DFT results

| crystal | case | theory | remark | ΔE to the adsorbed final state, prior to desorption [eV] |
|---|---|---|---|---|
| Nb(110) with its terrace covered by 3.3 Cl per nm² | etch step *NbCl3 + *Cl → NbCl4(g) (the Nb is an adatom, and takes Cl from the terrace), 1.23 nm² cell | rev-vdW-DF2//r²SCAN+rVV10 | not checked against measurements | 0.16 |